Within HSE06, the (11-20) facet of Mo2C (R-3m, rhombohedral) (8.9 Å slab) is found to have a density of states within about 0.2 eV of the Fermi level of 0.525 states/eV per atom.
A (100) film of La5Ir2Zn5 (about 12 Å thick (on the ordered crystal's own axes), with Sc for the outermost La) was studied in PBEsol, where its density of states within about 0.2 eV of the Fermi level equals 0.871 states/eV per atom.
NiAg2Al5 (R3m, rhombohedral) was studied in r²SCAN, where its density of states within about 0.2 eV of the Fermi level equals 0.409 states/eV per atom.
Within HSE06, the (110) surface of Ta5W4Mo (P4/mmm) (9.1 Å film) (remark: doubtful) is found to have a density of states within about 0.2 eV of the Fermi level of 0.552 states/eV per atom.
Mg2NiSi (P63/mmc, hexagonal) was studied in HISS, where its density of states within about 0.2 eV of the Fermi level equals 0.268 states/eV per atom.
Within PBEsol, Pt3NiAl5 (P3m1, trigonal) is found to have a density of states within about 0.2 eV of the Fermi level of 0.489 states/eV per atom.
The (0 0 1) facet of AgAl (Fd-3m, cubic) (8.0 Å slab) was studied in HSE06, where its density of states within about 0.2 eV of the Fermi level equals 0.362 states/eV per atom.
Within r2SCAN+SOC, the (1 0 0) facet of PtPd4Cu4 (I4/mmm, tetragonal) (8.0 Å slab) is found to have a density of states within about 0.2 eV of the Fermi level of 1.011 states/eV per atom.
A (110) film of Zr3Ti2Zn (about 9 Å thick, with V for the outermost Ti) was studied in HSE06, where its density of states within about 0.2 eV of the Fermi level equals 0.704 states/eV per atom.
The (1 0 1) facet of Mo4Rh5Zn (P4/mmm, tetragonal) (5.4 Å slab) was studied in HSE06, where its density of states within about 0.2 eV of the Fermi level equals 0.602 states/eV per atom.
The (11-20) facet of Hf4GeC2Bi (P-6m2, hexagonal) (8.3 Å slab) was studied in PBEsol, where its density of states within about 0.2 eV of the Fermi level equals 0.484 states/eV per atom.
A (11-20) surface slab of Au2InSn (approximately 8 Å thick, indexed in the unit cell of the ordered structure) was studied in r²SCAN, where its density of states within about 0.2 eV of the Fermi level equals 0.365 states/eV per atom.
HfIrCuAl (F-43m, cubic) was studied in PBEsol, where its density of states within about 0.2 eV of the Fermi level equals 0.598 states/eV per atom, its mean Fermi velocity equals 4.151 10⁵ m/s, its shear modulus (Hill average) equals 40.88 GPa, its Young's modulus (Hill average) equals 114.3 GPa, its elastic constant C11 equals 216.7 GPa and its elastic constant C12 equals 172.8 GPa.
The (11-20) facet of RuIr2Si2 (P-3m1, trigonal) (11.9 Å slab) was studied in r²SCAN, where its density of states within about 0.2 eV of the Fermi level equals 0.646 states/eV per atom.
The (0 0 1) facet of Ni3Sn (Pmmn, orthorhombic) (13.5 Å slab) was studied in r2SCAN-L, where its density of states within about 0.2 eV of the Fermi level equals 0.907 states/eV per atom.
Within PBEsol, the (1 0 0) facet of Fe2PdNi2 (P4/mbm, tetragonal) (13.5 Å slab) is found to have a density of states within about 0.2 eV of the Fermi level of 0.838 states/eV per atom, a spin polarisation near the Fermi level of -62.56 % and a largest spin moment on one atom of 2.980 μB.